Calculated properties

HSE06 gives Mn on Ga's site next to a vacancy of Ga in wurtzite GaN (space group P63mc) (charge -3, spin 2, about Cs symmetry) (remark: may be spin-contaminated) a combined contribution of all gallium atoms to the net spin magnetisation of 0.11 electrons, a combined contribution of all manganese atoms to the net spin magnetisation of 4.00 electrons and a combined contribution of all nitrogen atoms to the net spin magnetisation of -0.11 electrons.